Simulation summary

transition-state theory on RPBE//r2SCAN+rVV10 predicts that the reaction Ga(CH3)2* + H* → GaCH3* + CH4(g) (elimination from an adsorbed fragment; the group's CH3 leaves with the other site's H) at neighbouring atoms of two dimers in one row (Ge-Ga(CH3)2 and Ge-H) on otherwise H-covered Si(001)-2×1 (2.36 nm² cell) (remark: not checked against measurements) has a lg(k/s⁻¹) for passage through the transition state at 400 °C of -0.1, a lg(k/s⁻¹) for passage through the transition state at 600 °C of 2.8, a lg(k/s⁻¹) for passage through the transition state at 800 °C of 4.6 and a lg(k/s⁻¹) for passage through the transition state at 1000 °C of 5.9.

HSE06 on r2SCAN geometries predicts that an O atom (neighbours Ga at 1.92 Å (which has 5 O), Ga at 1.99 Å (6 O), Ga at 2.11 Å (5 O), In at 2.30 Å (4 O); 3.49 Å from the defect) at an O vacancy holding one H (charge 0; as H on metal; the missing O was bonded to 1 In and 2 Ga; nearest metals Ga at 2.0 Å, Ga at 2.3 Å, In at 2.4 Å, In at 2.7 Å and In at 3.5 Å) in indium gallium oxide (amorphous, 1 In per 1 Ga) (remark: not checked against measurements; a learned potential made the glass; this form is never the stable one in HSE06) has an A<sub>iso</sub>(¹⁷O) of -45.3 MHz, a principal ¹⁷O hyperfine coupling constant of smallest magnitude of -32.2 MHz, an intermediate-magnitude principal component of the oxygen-17 hyperfine interaction of -32.4 MHz and a largest-magnitude principal component of the oxygen-17 hyperfine interaction of -71.3 MHz.

TASK predicts that a Si vacancy near the interface of HfO2/SiO2 on Si(001) (3.0 Å into the Si from interface 1, the upper (001) face of Si against SiO2, at a site bonded to 4 Si) (remark: one site in one model; shallow levels aren't counted; a nearby site is lower; a lower state of another sort isn't counted) has an equilibrium charge state at E<sub>F</sub> = E<sub>VBM</sub> of Si of 0.00 e and a charge state of lowest formation energy at the Si conduction band minimum of -2 e.

DD-r2SCAN gives Ba on Zr's site in monoclinic ZrO2 (P21/c) (net spin 1 μB at charge -1 and 0 μB at charge -2) (remark: one charge is never the lowest (negative U); such barriers missed their lab check, and real ones can be far lower) a classical activation energy for electron capture at charge -1, from the CC diagram of 0.84 eV and a non-radiative electron-capture barrier by Marcus theory, starting from charge state -1 of 1.18 eV.

r2SCAN on HSE06 geometries predicts that S on O's site next to a vacancy of Ga in beta-Ga2O3 (C2/m) (charge 0, spin 1/2, on the Ga site with 4 O at a mean 1.84 Å and the O site with 3 Ga at a mean 1.87 Å, about C1 symmetry, nucleus: O with 3 Ga at 1.92 to 1.98 Å, 2.4 Å from the atom with the most spin) (remark: a lower, rearranged state exists; in a test radical the isotropic part was over 25% off the all-electron value) has an isotropic part of the ¹⁷O hyperfine tensor of -123 MHz and an anisotropic ¹⁷O hyperfine coupling constant b (A∥ = a + 2b) of -35.8 MHz.

optB88-vdW//rev-vdW-DF2 gives the reaction Co(tmeda)Cl2* → CoCl2* + tmeda* on Si-terminated CoSi2(111) precovered with 8.1 H per nm² (1.49 nm² cell, tmeda: tetramethylethylenediamine) (remark: the same calculation in rev-vdW-DF2 missed its lab check on clean surfaces' barriers; the layer has a lower arrangement that the search missed; the clean surface was searched harder than the layer; the clean surface's value is doubtful) a change in transition-state energy from the clean surface, with both energies relative to the gas of -0.30 eV.

RPBE on rescaled r2SCAN geometries gives (001) cleavage through a layer of substitutional Ti on Mo sites in MoSi<sub>2</sub> (I4/mmm) (C11b structure, 2.44 Ti per nm² or 1 per 4 primitive cells of the plane, charge-neutral cell, cleaved between atomic planes 1.33 Å apart, Si-terminated on both sides) (remark: not checked against measurements) a change in the work of rigid separation from the pure host value, per titanium atom of -0.44 eV, a σ<sub>max</sub> of the rigid traction–separation curve (estimated at the r²SCAN peak position) of 30.8 GPa and a relative shift of the maximum traction from the pure-crystal value, estimated at the opening of maximum traction in r2SCAN of -4.4 %.

harmonic transition-state theory on RPBE//rev-vdW-DF2 gives O<sub>2</sub> dissociation (O<sub>2</sub>* → 2 O*) on Ru(0001) with 2.9 preadsorbed PF<sub>3</sub> per nm² (1.02 nm² of surface per periodic cell) (remark: the saddle is mainly another motion than the bond's breaking) a common logarithm of the rate constant of the back reaction in s⁻¹ per site, at 300 °C and unit coverages of -18.4.

hybrid DFT (HSE06) predicts that (Si2O)≡Sb in place of (Si2O)≡Si• near the HfO<sub>2</sub>/Si(001) interface (0.6 Å deep in Si, interface 2, bottom Si(001)/HfO<sub>2</sub> interface) (remark: one site in one model) has a net magnetic moment (spin only) in charge state -2 of 0.00 μB, a shortest interatomic distance from the Sb atom to a bonded neighbour, Si, charge state -2 of 2.528 Å and an IAO charge on the antimony atom (q = -2) of -0.24 e.

DFT (r2SCAN) predicts that Te-substituted InN (P63mc, N-site dopant fraction 2.78%, dopant density 8.9×10²⁰ cm⁻³) (neutral dopants arranged periodically, fixed undoped r2SCAN cell, without spin-orbit interaction) (remark: not checked against measurements) has an E<sub>V</sub>(doped) − E<sub>V</sub>(undoped) with the host cores aligned of 0.016 eV, a VBM spectral weight of 90 % and a projection of the VBM state onto Te of 6.7 %.

PBE0-D3(BJ)/SMD//B3LYP-D4 with no outer waters gives the aqueous [WOF<sub>4</sub>(H<sub>2</sub>O)]/[WF<sub>4</sub>(OH)(H<sub>2</sub>O)] couple, [WOF<sub>4</sub>(H<sub>2</sub>O)] + H⁺ + e⁻ ⇌ [WF<sub>4</sub>(OH)(H<sub>2</sub>O)] (remark: the same calculation in ωB97M-V/SMD missed its lab check; the method's mean absolute error on like measurements is 0.38 V) a standard-state reduction potential referenced to SHE of -0.58 V.

G0W0@ωB97X-D3(BJ)//ωB97X-D3(BJ) gives gaseous AlH2(hmds) (name: (bis(trimethylsilyl)amido)dihydridoaluminium) (remark: not checked against measurements) an ionization energy of occupied level 2, counted from the highest, degenerate levels grouped of 10.4 eV, an ionization energy of occupied level 3, counted from the highest, degenerate levels grouped of 10.8 eV, an ionization energy of occupied level 4, counted from the highest, degenerate levels grouped of 10.9 eV, an ionization energy of occupied level 5, counted from the highest, degenerate levels grouped of 10.9 eV, an ionization energy of occupied level 6, counted from the highest, degenerate levels grouped of 11.7 eV and an ionization energy of occupied level 7, counted from the highest, degenerate levels grouped of 12.0 eV.